DFT results

- tetragonal Al1 La1 O5 Sr2 (I4/mcm): r²SCAN elastic shear modulus 54 GPa, Young's modulus 140 GPa
- rhombohedral Cl1 Li2 P3 W2 (R-3m): r²SCAN elastic shear modulus 54 GPa, Young's modulus 134 GPa
- tetragonal Cr2 Lu1 Na1 O8 (I-4): r²SCAN elastic shear modulus 47 GPa, Young's modulus 121 GPa
- hexagonal Bi1 Ca1 Cu1 (P63mc): r²SCAN elastic shear modulus 31 GPa, Young's modulus 75 GPa
- tetragonal Be2 Gd2 Ir5 Sn1 (P4/mbm): r²SCAN elastic shear modulus 71 GPa, Young's modulus 190 GPa
- orthorhombic B4 Cr1 Hf1 (Cmmm): GGA-PBE elastic shear modulus 213.4 GPa, Young's modulus 502 GPa
- sulfohalite (Na6(SO4)2ClF): r²SCAN elastic shear modulus 29.9 GPa, Young's modulus 74 GPa
- cubic Co1 Re1 Ta2 (Fm-3m), spin-paired calculation: r²SCAN elastic shear modulus 89 GPa, Young's modulus 240 GPa
- jadeite-type NaAlGe2O6 (C2/c): r²SCAN elastic shear modulus 62.9 GPa, Young's modulus 159 GPa
- antiperovskite Y3TlC: r²SCAN elastic shear modulus 71 GPa, Young's modulus 165 GPa
- orthorhombic As1 Co1 O4 (Cmmm), spin-paired calculation: r2SCAN+U elastic shear modulus 153 GPa, Young's modulus 385 GPa
- trigonal Lu2 Mg3 Y1 (P-3m1): r²SCAN elastic shear modulus 28 GPa, Young's modulus 70 GPa
- Ca2EuSiO5 (P4mm): r²SCAN elastic shear modulus 92 GPa, Young's modulus 229 GPa
- trigonal Nd2 S2 Te1 (P-3m1): r²SCAN elastic shear modulus 24 GPa, Young's modulus 65 GPa
- monoclinic Al1 Li1 O6 Si2 (C2/c): r²SCAN elastic shear modulus 85 GPa, Young's modulus 215 GPa; vs experiment: shear modulus = 72 GPa (spodumene, single crystal, 298 K, isotropic aggregate value); Al1 Li1 O6 Si2 (keatite type, P41212): Young's modulus = 118 GPa (ceramic)
- cubic I1 K2 La1 O6 (Fm-3m): r2SCAN+rVV10 elastic shear modulus 60 GPa, Young's modulus 154 GPa
- rhombohedral Ag1 Ga5 Gd3 (R32): r²SCAN elastic shear modulus 46 GPa, Young's modulus 115 GPa
- ThSi (Cmcm): r²SCAN elastic shear modulus 31 GPa, Young's modulus 85 GPa
- tetragonal In1 Pd2 Y2 (P4/mbm): GGA-PBE elastic shear modulus 32.7 GPa, Young's modulus 87 GPa
- orthorhombic O3 Pb1 Rb4 (Pbca): r2SCAN+rVV10 elastic shear modulus 12 GPa, Young's modulus 30 GPa
- hexagonal Ga1 Ni1 Zr1 (P63/mmc): r²SCAN elastic shear modulus 52 GPa, Young's modulus 140 GPa
- tetragonal Fe2 La1 Si2 (I4/mmm), spin-paired calculation: r²SCAN elastic shear modulus 78 GPa, Young's modulus 191 GPa
- orthorhombic Os1 P1 Y1 (Pnma): r²SCAN elastic shear modulus 99 GPa, Young's modulus 246 GPa
- cubic Pa3 Rh3 Sb4 (I-43d): r2SCAN+rVV10 elastic shear modulus 61 GPa, Young's modulus 160 GPa